formula  system  method  remark  result
OH-terminated α-cristobalite SiO$_2$(101), 4.9 single SiOH/nm²  reaction O-H* + CrO2Cl2 → O-CrO2Cl* + HCl (first ligand exchange), 1.63 nm² slab cell  transition-state theory on ωB97M-V//r²SCAN+rVV10  r2SCAN+rVV10 missed its lab check on barriers  log10 of the rate in s⁻¹ per unoccupied site for gas-phase reactant at 1 Torr crossing the barrier at 100 °C -5.0; log10 of the rate in s⁻¹ per unoccupied site for gas-phase reactant at 1 Torr crossing the barrier at 200 °C -3.9; log10 of the rate in s⁻¹ per unoccupied site for gas-phase reactant at 1 Torr crossing the barrier at 300 °C -3.2; log10 of the rate in s⁻¹ per unoccupied site for gas-phase reactant at 1 Torr crossing the barrier at 400 °C -2.7; log10 of the rate constant in s⁻¹ from the adsorbed state at 100 °C 1.8; log10 of the rate constant in s⁻¹ from the adsorbed state at 200 °C 3.8
Ge(100)-(2×1), with one H on each dimer atom  reaction Ge-H* + AlCl3 → Ge-Cl* + AlHCl2 (ligand's swap with surface hydrogen), 1.28 nm² cell  transition-state theory on ωB97M-V//r²SCAN+rVV10  not checked against measurements; the products lie above the transition state  log10 of the rate in s⁻¹ per unoccupied site for gas-phase reactant at 1 Torr crossing the barrier at 200 °C 0.3; log10 of the rate in s⁻¹ per unoccupied site for gas-phase reactant at 1 Torr crossing the barrier at 300 °C 0.5; log10 of the rate in s⁻¹ per unoccupied site for gas-phase reactant at 1 Torr crossing the barrier at 400 °C 0.7; log10 of the rate constant in s⁻¹ from the adsorbed state at 100 °C -0.2; log10 of the rate constant in s⁻¹ from the adsorbed state at 200 °C 2.5; log10 of the rate constant in s⁻¹ from the adsorbed state at 300 °C 4.3
(2×1)-reconstructed Si(100) surface with each dimer atom capped by a single H  etch step (*Si)2(*SiH)SiF + HF(g) → (*Si)(*SiH)SiF2 + *SiH (HF breaking the Si-Si back bond; doped with P; P in place of a subsurface Si, two bonds from the site), periodic slab with a lateral area of 1.18 nm²  transition-state theory on r²SCAN+rVV10  this method missed its lab check on barriers; a state is metallic, and so sensitive to the k-mesh; for very heavy doping, and the dopant's effect is uncertain by about 0.1 eV  log10 of the forward rate per vacant site (s⁻¹) from the gas at a reactant partial pressure of 1 Torr and 25 °C -14.8; log10 of the forward rate per vacant site (s⁻¹) from the gas at a reactant partial pressure of 1 Torr and 250 °C -7.1; log10 of the forward rate per vacant site (s⁻¹) from the gas at a reactant partial pressure of 1 Torr and 600 °C -2.8; log10 of the rate constant in s⁻¹ for reaction from the adsorbed state at 25 °C -11.5; log10 of the rate constant in s⁻¹ for reaction from the adsorbed state at 250 °C -1.1; log10 of the rate constant in s⁻¹ for reaction from the adsorbed state at 600 °C 4.4